DFT results

crystal  system  method  remark  segregation energy ΔE_seg from a bulk W substitutional site (negative if bound) [eV]
tin at the [1-10] tilt Σ3 (112) symmetric coincidence-site-lattice grain boundary in BCC W  replacing W at the most compressed boundary site, coverage of one solute atom per 0.74 nm²  r2SCAN meta-GGA  this method missed its lab check  -0.05